Computed values

rev-vdW-DF2 gives NH3 adsorbed on Ru(0001) precovered with 1.3 chd per nm² (1.59 nm² cell, chd: 1,3-cyclohexadiene) (remark: this method missed its lab check on clean surfaces; the search may have missed a lower arrangement of the layer) an E_ad (negative = bound) of -1.00 eV.